Relaxed structures from a DFT study of these cases:
- an N dangling bond (backed by two Ga and one Al) with O in place of the N near the interface of Si3N4 on the polar faces of Al0.25Ga0.75N
- an N dangling bond (backed by two Ga and one Al) near the interface of Si3N4 on the polar faces of Al0.25Ga0.75N

They can include metastable forms and reference structures, such as a clean host or a free molecule. Learned potentials proposed many of the starting structures, and made any amorphous part.

A periodic cell (Al20Ga55H20N145OSi50), relaxed in HSE06:
291
Lattice="11.4786 0 0 -0.4415 11.4701 0 -0.3003 -0.2072 23.7841" pbc="T T T"
H 7.241 10.303 0.011
N 10.195 1.201 0.471
N 0.034 6.634 0.533
N 9.172 4.413 0.677
N 6.987 1.988 0.803
N 3.832 2.717 0.831
N 0.755 3.527 0.834
N 6.081 5.05 0.767
N 2.137 8.894 0.839
N 10.559 9.679 0.82
N 4.313 11.057 0.767
N 8.277 7.376 0.908
N 1.637 0.413 0.952
N 3.11 5.825 0.966
N 7.447 10.409 0.994
O 5.231 8.027 1.091
Ga 8.742 2.5 1.241
Ga 10.126 7.857 1.325
Al 9.239 10.965 1.305
Ga 6.534 0.281 1.424
Ga 3.364 0.893 1.431
Al 0.406 1.678 1.351
Ga 5.685 3.205 1.395
Ga 10.951 4.872 1.392
Ga 7.829 5.571 1.442
Ga 1.782 7.05 1.376
Al 0.838 10.186 1.416
Ga 2.587 4.107 1.454
Al 4.768 6.301 1.465
Ga 3.894 9.332 1.507
Ga 6.982 8.63 1.555
N 8.79 2.516 3.25
N 9.22 10.936 3.224
N 0.356 1.755 3.268
N 10.961 4.846 3.305
N 10.096 7.839 3.286
N 0.857 10.073 3.324
N 6.524 0.205 3.37
N 3.492 0.955 3.378
N 5.66 3.321 3.355
N 2.572 4.055 3.4
N 7.823 5.546 3.365
N 4.821 6.317 3.389
N 1.729 7.112 3.371
N 3.889 9.326 3.427
N 6.951 8.614 3.458
Ga 1.684 0.445 3.912
Ga 10.095 1.24 3.935
Ga 6.996 2.014 3.925
Ga 9.201 4.286 3.949
Al 3.038 5.827 3.923
Ga 10.54 9.646 3.924
Ga 3.901 2.755 3.985
Ga 0.801 3.52 3.96
Al 6.085 5.052 3.979
Ga -0.038 6.607 3.99
Ga 8.329 7.339 3.981
Al 5.211 8.075 4.003
Al 2.132 8.853 4
Ga 7.451 10.436 3.972
Ga 4.342 11.146 4.038
N 2.994 5.841 5.85
N 1.692 0.459 5.886
N 10.095 1.224 5.888
N 6.986 1.956 5.898
N 3.892 2.749 5.927
N 0.772 3.542 5.916
N 9.25 4.298 5.899
N 6.107 5.039 5.863
N -0.035 6.557 5.94
N 8.333 7.358 5.915
N 5.19 8.128 5.888
N 2.16 8.85 5.899
N 10.532 9.649 5.876
N 7.42 10.454 5.921
N 4.366 11.129 5.986
Al 6.546 0.212 6.532
Ga 8.76 2.496 6.51
Ga 5.666 3.256 6.532
Ga 2.566 4.049 6.52
Al 10.981 4.799 6.521
Ga 7.872 5.555 6.499
Ga 4.771 6.319 6.512
Al 1.718 7.091 6.491
Ga 10.111 7.872 6.533
Ga 6.971 8.642 6.502
Al 3.893 9.362 6.52
Ga 0.828 10.145 6.545
Ga 9.209 10.915 6.541
Ga 3.45 0.963 6.562
Ga 0.383 1.736 6.552
N 6.536 0.214 8.435
N 10.99 4.788 8.417
N 7.826 5.55 8.433
N 1.724 7.093 8.38
N 6.944 8.624 8.447
N 3.921 9.326 8.411
N 3.421 0.998 8.524
N 0.415 1.698 8.523
N 8.756 2.499 8.452
N 5.63 3.281 8.49
N 2.61 4.005 8.481
N 4.825 6.313 8.472
N 10.104 7.909 8.473
N 0.843 10.189 8.517
N 9.21 10.912 8.493
Ga 9.198 4.307 9.027
Al 6.104 5.031 9.05
Ga -0.041 6.6 9.024
Ga 8.312 7.357 9.015
Al 5.221 8.087 9.027
Ga 10.086 1.233 9.107
Ga 6.98 1.997 9.091
Al 3.896 2.756 9.102
Ga 0.842 3.513 9.129
Ga 3.02 5.812 9.089
Ga 2.152 8.855 9.107
Ga 7.425 10.406 9.084
Ga 4.309 11.131 9.063
Al 1.715 0.451 9.164
Ga 10.558 9.691 9.19
N 6.126 4.998 10.944
N -0.02 6.639 10.948
N 8.341 7.378 10.923
N 5.21 8.082 10.915
N 10.067 1.293 11.05
N 3.901 2.763 11.001
N 9.195 4.31 10.951
N 2.963 5.84 11.036
N 7.429 10.409 11.047
N 4.264 11.044 11.003
N 1.684 0.449 11.086
N 7.037 1.979 11.061
N 0.819 3.494 11.125
N 2.176 8.804 11.075
N 10.555 9.752 11.208
Ga 10.967 4.863 11.525
Ga 6.463 0.166 11.592
Al 0.352 1.706 11.644
Al 8.785 2.577 11.576
Ga 5.667 3.226 11.627
Ga 7.86 5.617 11.58
Ga 4.781 6.269 11.557
Ga 10.096 7.897 11.602
Ga 6.981 8.592 11.563
Al 3.925 9.262 11.599
Ga 3.473 0.963 11.703
Al 1.667 7.07 11.674
Ga 2.603 4.056 11.781
Ga 9.13 11.025 11.753
Ga 0.941 10.115 11.864
H 0.237 1.506 13.223
H 3.703 1.117 13.285
N 6.096 0.026 13.426
N 8.943 2.944 13.382
N 6.975 8.273 13.45
N 10.796 5.197 13.452
N 8.076 5.764 13.494
N 5.009 6.101 13.454
N 1.387 7.156 13.546
N 9.986 7.809 13.494
N 4.053 8.685 13.552
N 5.571 3.138 13.732
N 2.949 4.278 13.659
N 9.021 0.004 13.807
N 1.571 9.832 13.813
H 6.541 3.392 13.944
H -0.018 4.532 13.876
Si 9.153 4.564 13.928
H 4.259 9.618 13.943
Si 8.39 7.407 14.005
Si 5.484 7.611 14.04
Si -0.219 6.838 14.113
Si 4.548 4.651 14.216
H 0.453 2.65 14.308
Si 2.379 8.346 14.313
H 9.318 10.982 14.359
Si 5.613 1.355 14.457
Si 6.956 11.196 14.488
Si 8.844 1.726 14.567
N 0.556 3.391 15.01
Si 2.175 3.908 15.126
Si 0.9 10.607 15.109
N 7.265 1.391 15.151
N 1.531 0.808 15.381
N 10.676 10.657 15.529
N 9.206 4.317 15.595
N 3.371 2.748 15.709
N 8.46 7.854 15.712
N 4.663 0.48 15.771
N 10.104 1.841 15.766
N 5.685 7.658 15.751
N 6.587 10.183 15.787
N 4.699 4.84 15.948
N -0.39 6.789 15.865
Si 10.618 3.462 16.026
N 2.805 8.05 16.004
Si -0.093 0.813 16.134
Si 3.027 1.187 16.145
H 9.041 5.107 16.202
N 1.944 5.256 16.254
Si 7.031 8.593 16.287
Si 9.802 7.584 16.746
Si 4.37 7.935 16.745
N 1.282 10.025 16.747
Si 4.533 3.351 16.843
Si 5.269 10.872 16.777
H 6.414 2.063 16.928
Si 0.488 5.754 17.005
Si 3.437 5.4 17.057
Si -0.367 10.203 17.148
Si 2.508 9.166 17.444
N 4.24 9.582 17.374
N 11.066 4.219 17.468
N 5.689 2.368 17.582
H 6.809 6.056 17.7
N 2.594 1.363 17.791
N 10.297 8.918 17.785
N -0.143 0.318 17.858
N 9.4 6.435 17.942
N 6.843 0.128 18.031
N 4.05 6.71 17.951
N 7.08 8.775 18.002
N 3.496 4.013 18.062
H 2.025 0.633 18.19
N 0.602 6.752 18.438
H 8.747 2.15 18.52
Si 7.931 5.999 18.652
Si 7.368 10.367 18.727
Si 2.677 2.737 18.8
Si 10.062 3.897 18.907
Si 5.905 1.288 19.011
N 9.652 2.215 18.976
N 8.356 4.437 19.205
Si 10.568 6.519 19.226
N 2.108 8.851 19.181
Si 10.366 0.691 19.273
N 8.978 10.679 19.349
Si 10.108 9.303 19.485
Si 6.501 8.132 19.564
Si 4.272 6.289 19.672
N 4.982 -0.055 19.809
N 1.302 3.038 19.826
Si 1.601 7.272 19.785
N 10.933 4.986 19.933
N 3.814 2.301 19.987
N 5.421 4.915 20.031
N 2.561 5.869 20.125
N 7.498 6.87 20.101
N 4.894 7.936 20.112
N 6.397 2.494 20.227
N 9.897 7.781 20.167
N 6.644 9.758 20.166
Si 7.102 4.066 20.298
N 2.14 0.326 20.359
N -0.025 9.896 20.433
Si 1.721 10.07 20.419
Si 1.127 4.666 20.467
Si 4.894 3.375 20.616
Si 3.774 0.736 20.657
Si 4.79 9.746 20.651
Si 1.13 1.606 20.905
N 10.99 0.943 20.996
H -0.382 10.707 20.951
Si 8.692 7.384 21.317
H 0.148 8.228 21.347
N 0.694 7.369 21.399
N 3.145 9.897 21.511
Si 7.266 10.099 21.764
N 8.377 0.284 22.014
N 7.341 4.337 22.037
N 0.773 4.834 22.182
N 9.543 6.036 22.213
N 8.21 8.754 22.174
N 5.54 10.169 22.245
H 7.567 0.835 22.314
N 4.066 0.94 22.338
N 4.507 3.65 22.272
Si 9.811 1.261 22.372
N 1.666 2.301 22.395
N 10.106 3.04 22.384
H 5.449 6.163 22.401
Si -0.17 6.243 22.489
Si 8.953 4.412 22.687
Si 5.752 4.774 22.79
Si 4.058 10.824 22.799
Si 3.422 2.416 22.893
Si 0.368 3.354 22.894
H 1.91 8.672 23.603
H 10.207 9.452 23.582
H 7.924 7.335 23.683

A periodic cell (Al20Ga55H20N145OSi50, charge +1, net moment 1 μB), relaxed in HSE06:
291
Lattice="11.4786 0 0 -0.4415 11.4701 0 -0.3003 -0.2072 23.7841" pbc="T T T"
H 7.238 10.295 0.014
N 10.194 1.202 0.47
N 0.034 6.635 0.535
N 9.171 4.414 0.679
N 6.986 1.987 0.803
N 3.832 2.717 0.834
N 0.755 3.527 0.836
N 6.079 5.049 0.77
N 2.136 8.893 0.842
N 10.558 9.678 0.821
N 4.311 11.059 0.769
N 8.275 7.374 0.911
N 1.637 0.413 0.953
N 3.109 5.824 0.969
N 7.445 10.407 0.996
O 5.229 8.026 1.094
Ga 8.74 2.5 1.242
Ga 10.124 7.857 1.328
Al 9.238 10.963 1.305
Ga 6.534 0.281 1.426
Ga 3.361 0.893 1.435
Al 0.405 1.677 1.353
Ga 5.684 3.203 1.4
Ga 10.95 4.871 1.395
Ga 7.827 5.571 1.446
Ga 1.781 7.05 1.38
Al 0.837 10.185 1.417
Ga 2.586 4.106 1.458
Al 4.766 6.301 1.469
Ga 3.893 9.331 1.508
Ga 6.981 8.628 1.559
N 9.218 10.933 3.225
N 0.354 1.752 3.27
N 8.788 2.513 3.252
N 10.96 4.843 3.309
N 10.094 7.835 3.289
N 0.855 10.07 3.326
N 6.523 0.202 3.373
N 3.49 0.952 3.382
N 5.658 3.317 3.36
N 2.571 4.052 3.406
N 7.821 5.543 3.369
N 4.819 6.314 3.394
N 1.727 7.109 3.376
N 3.888 9.323 3.43
N 6.949 8.611 3.463
Ga 1.682 0.442 3.91
Ga 10.094 1.237 3.933
Ga 6.995 2.01 3.925
Ga 9.199 4.282 3.949
Al 3.037 5.824 3.925
Ga 10.539 9.643 3.922
Ga 3.899 2.752 3.987
Ga 0.799 3.516 3.961
Al 6.083 5.049 3.98
Ga -0.039 6.604 3.99
Ga 8.327 7.335 3.982
Al 5.209 8.071 4.004
Al 2.131 8.85 4.001
Ga 7.449 10.433 3.971
Ga 4.34 11.142 4.038
N 1.69 0.453 5.888
N 10.093 1.219 5.889
N 6.984 1.951 5.902
N 3.891 2.743 5.933
N 0.771 3.537 5.92
N 9.248 4.293 5.901
N 6.104 5.034 5.868
N 2.992 5.835 5.856
N -0.037 6.552 5.943
N 8.331 7.352 5.918
N 5.187 8.122 5.892
N 2.158 8.844 5.903
N 10.53 9.644 5.877
N 7.418 10.449 5.924
N 4.364 11.123 5.989
Al 6.544 0.206 6.528
Ga 0.38 1.728 6.547
Ga 8.759 2.49 6.506
Ga 5.666 3.25 6.529
Ga 2.565 4.043 6.517
Al 10.978 4.795 6.517
Ga 7.871 5.55 6.496
Ga 4.769 6.314 6.51
Al 1.716 7.086 6.49
Ga 10.108 7.867 6.529
Ga 6.97 8.637 6.499
Al 3.891 9.356 6.519
Ga 0.825 10.139 6.541
Ga 9.207 10.909 6.537
Ga 3.448 0.955 6.557
N 6.534 0.206 8.436
N 10.986 4.782 8.418
N 7.823 5.544 8.436
N 1.723 7.083 8.386
N 6.941 8.616 8.449
N 3.918 9.318 8.414
N 3.419 0.988 8.526
N 0.412 1.689 8.524
N 8.756 2.492 8.453
N 5.629 3.274 8.495
N 2.607 3.996 8.489
N 4.82 6.305 8.48
N 10.102 7.901 8.474
N 0.841 10.18 8.518
N 9.208 10.905 8.492
Ga 9.193 4.3 9.021
Al 6.103 5.025 9.045
Ga -0.045 6.594 9.02
Ga 8.309 7.351 9.009
Al 5.219 8.08 9.023
Ga 10.084 1.224 9.102
Ga 6.981 1.987 9.081
Al 3.897 2.741 9.086
Ga 0.832 3.503 9.11
Ga 3.018 5.805 9.08
Ga 2.149 8.848 9.101
Ga 7.425 10.397 9.076
Ga 4.308 11.121 9.056
Al 1.711 0.441 9.159
Ga 10.555 9.683 9.181
N 9.191 4.303 10.949
N 6.124 4.994 10.95
N -0.022 6.631 10.949
N 8.338 7.371 10.922
N 5.205 8.07 10.918
N 3.905 2.745 11.002
N 7.428 10.399 11.044
N 4.264 11.033 11.003
N 1.68 0.439 11.088
N 10.066 1.286 11.051
N 7.036 1.97 11.059
N 0.815 3.487 11.124
N 2.962 5.821 11.056
N 2.172 8.79 11.076
N 10.553 9.742 11.205
Ga 10.958 4.859 11.518
Ga 6.466 0.154 11.582
Al 0.348 1.696 11.641
Al 8.785 2.569 11.572
Ga 5.676 3.219 11.601
Ga 7.864 5.612 11.575
Ga 4.786 6.264 11.552
Ga 10.091 7.891 11.596
Ga 6.98 8.586 11.556
Al 3.919 9.252 11.593
Ga 3.47 0.936 11.698
Ga 2.604 4.023 11.692
Al 1.659 7.062 11.672
Ga 9.13 11.015 11.743
Ga 0.932 10.101 11.855
H 0.245 1.544 13.227
H 3.692 1.114 13.277
N 6.113 0.024 13.421
N 8.93 2.942 13.381
N 10.779 5.193 13.447
N 6.967 8.266 13.446
N 8.056 5.76 13.497
N 4.972 6.104 13.47
N 9.982 7.801 13.491
N 1.401 7.11 13.558
N 4.045 8.682 13.554
N 3 4.247 13.702
N 9.034 -0.003 13.804
N 5.593 3.138 13.75
N 1.551 9.803 13.813
H 6.581 3.371 13.915
H -0.04 4.527 13.867
Si 9.137 4.56 13.928
H 4.245 9.617 13.942
Si 8.385 7.404 14.007
Si 5.476 7.628 14.047
Si -0.229 6.83 14.114
H 0.468 2.673 14.311
Si 4.656 4.652 14.269
Si 2.374 8.333 14.321
H 9.334 10.977 14.355
Si 5.653 1.344 14.455
Si 6.973 11.182 14.484
Si 8.857 1.718 14.56
N 0.548 3.42 15.014
Si 0.896 10.601 15.105
N 7.284 1.38 15.155
Si 2.132 3.953 15.21
N 1.535 0.81 15.354
N 10.677 10.663 15.53
N 9.192 4.322 15.598
N 3.35 2.795 15.67
N 8.456 7.856 15.711
N 4.667 0.514 15.753
N 10.116 1.85 15.755
N 5.681 7.661 15.754
N 6.584 10.183 15.784
N -0.392 6.796 15.865
Si 10.602 3.474 16.036
N 4.739 4.849 15.979
N 2.805 8.048 16.012
Si -0.089 0.816 16.132
Si 3.029 1.199 16.104
H 9.024 5.116 16.2
N 1.955 5.299 16.274
Si 7.031 8.595 16.294
N 1.284 10.035 16.743
Si 9.799 7.593 16.75
Si 4.372 7.954 16.751
Si 5.275 10.887 16.776
H 6.429 2.074 16.935
Si 4.55 3.362 16.856
Si 0.475 5.778 17.021
Si 3.458 5.423 17.082
Si -0.366 10.211 17.151
Si 2.504 9.176 17.449
N 4.234 9.604 17.36
N 11.072 4.232 17.467
N 5.689 2.368 17.577
N 2.596 1.4 17.747
H 6.817 6.062 17.698
N 10.296 8.928 17.784
N -0.132 0.332 17.854
N 9.405 6.442 17.946
N 6.839 0.138 18.029
N 3.489 4.01 18.043
N 4.067 6.728 17.963
N 7.077 8.783 18.005
H 2.017 0.662 18.123
N 0.6 6.769 18.444
H 8.72 2.167 18.594
Si 7.934 6.007 18.657
Si 7.367 10.377 18.728
Si 2.679 2.738 18.803
Si 10.064 3.908 18.913
Si 5.897 1.292 19.022
N 9.661 2.228 18.966
N 8.36 4.445 19.207
Si 10.568 6.531 19.238
N 2.112 8.859 19.18
Si 10.37 0.701 19.273
N 8.98 10.692 19.339
Si 10.106 9.314 19.487
Si 6.506 8.142 19.573
Si 4.281 6.304 19.693
N 4.983 -0.056 19.808
N 1.314 3.046 19.827
Si 1.604 7.282 19.792
N 10.941 4.994 19.932
N 3.841 2.295 19.958
N 5.419 4.918 20.025
N 2.566 5.876 20.119
N 7.499 6.875 20.103
N 4.899 7.947 20.123
N 6.406 2.501 20.224
N 9.894 7.793 20.172
N 6.648 9.769 20.169
N 2.142 0.339 20.337
Si 7.107 4.074 20.304
N -0.023 9.906 20.428
Si 1.721 10.082 20.415
Si 1.132 4.673 20.474
Si 4.9 3.377 20.618
Si 3.775 0.735 20.657
Si 4.791 9.753 20.657
Si 1.131 1.61 20.906
H -0.381 10.715 20.949
N 10.993 0.948 20.993
Si 8.692 7.39 21.326
H 0.15 8.233 21.349
N 0.695 7.373 21.397
N 3.142 9.911 21.508
Si 7.266 10.109 21.769
N 8.377 0.292 22.011
N 7.34 4.343 22.039
N 0.776 4.838 22.184
N 9.544 6.04 22.212
N 8.207 8.761 22.176
N 5.538 10.178 22.246
H 7.569 0.843 22.319
N 4.064 0.947 22.334
N 4.503 3.652 22.268
Si 9.812 1.265 22.377
N 1.668 2.305 22.393
N 10.107 3.045 22.382
H 5.443 6.163 22.402
Si -0.169 6.246 22.496
Si 8.953 4.416 22.691
Si 5.749 4.776 22.796
Si 4.055 10.831 22.803
Si 3.42 2.419 22.899
Si 0.368 3.357 22.897
H 1.909 8.67 23.606
H 10.207 9.451 23.583
H 7.92 7.331 23.687
